Calculated properties

Formula; Space group; Method; Result; observed
scandium molybdenum carbide (ScMoC2); P63/mmc, hexagonal; anisotropic Eliashberg theory in PBEsol; T_c obtained by solving the anisotropic Eliashberg equations 39.3 K; -
SiPN3; Pna21, orthorhombic; first-order quasi-harmonic phonons in HSE06 (with r²SCAN's k-mesh correction); "quasi-harmonic atomic volume at 300 K (HSE06) 11.33 Å3/atom; fraction of the positive expansion contribution compensated by NTE modes (mode Grüneisen parameter γ_i < 0) at 300 K, calculated with HSE06 45 %"; -
holmium iron nickel antimonide (Ho7FeNi8Sb8); F-43m, cubic; DFT-r2SCAN; heat of formation -0.87 eV atom⁻¹; -
niobium vanadium oxide (Nb2VO3); P4/mmm, tetragonal; r²SCAN+U; heat of formation -2.14 eV atom⁻¹; -
sodium hydride (NaH); P63/mmc, hexagonal; DFT-r2SCAN; heat of formation -0.23 eV atom⁻¹; NaH (NaCl type, Fm-3m): formation enthalpy = -56.6 kJ/mol, or -0.293 eV/atom (298 K)
Nd2O2(SO4); C2/c, monoclinic; r²SCAN+rVV10; heat of formation -2.97 eV atom⁻¹; -
Sc4O5F2; I4cm; DFT-r2SCAN; magnetic moment 0.00 μB/atom; -
NdAl(BO3)2; R-3, rhombohedral; DFT-r2SCAN; "ω_max(Γ) without LO-TO splitting 1270 cm⁻¹; Raman scattering efficiency of the strongest peak above 50 cm⁻¹ 16.2 10⁻⁹ per cm and steradian; fraction of the total integrated Raman intensity in the strongest peak 21 %; total Raman dS/dΩ (non-LO modes with ω > 50 cm⁻¹) 78.0 10⁻⁹ per cm and steradian"; -